Simulation summary

We ran r2SCAN on Si: silicon with 1 O and 1 H added, and 1 Si removed, in charge state −1, structure e6172f and found that its energy relative to the starting structure is -1.05 eV.